Computed values

orthorhombic Sc3IrGe2 in #62 | r2SCAN | electrons per atom (filled shells, Sc 3d) 1.8 | band centre from the Fermi level (filled shells, Sc 3d) -2.05 eV | electrons per atom (filled shells, Ir 5d) 8.1 | band centre from the Fermi level (filled shells, Ir 5d) -3.13 eV | electrons per atom (filled shells, Ge 4s) 1.4 | band centre from the Fermi level (filled shells, Ge 4s) -8.86 eV
AuRh(SO4)2 in C2/m | r2SCAN | electrons per atom (filled shells, O 2p) 4.9 | band centre from the valence band top (filled shells, O 2p) -4.88 eV
orthorhombic YNbO2(TeO3)2 in #64 | r2SCAN | electrons per atom (filled shells, Y 4d) 1.1 | band centre from the valence band top (filled shells, Y 4d) -3.49 eV | electrons per atom (filled shells, Nb 4d) 2.5 | band centre from the valence band top (filled shells, Nb 4d) -3.81 eV | electrons per atom (filled shells, Te 5s) 1.4 | band centre from the valence band top (filled shells, Te 5s) -8.34 eV
orthorhombic LaRh2Al3 in #63 | r2SCAN | electrons per atom (filled shells, Al 3p) 2.0 | band centre from the Fermi level (filled shells, Al 3p) -3.07 eV